crystal	space group	method	energy of mixing ΔE_mix (reference states: CsIn3 and RbIn3, both in space group I-4m2) [meV per atom]
Cs2RbIn9	I-4m2	PBEsol	-1.912
intermetallic CsRb2In9	I-4m2	PBEsol	3.659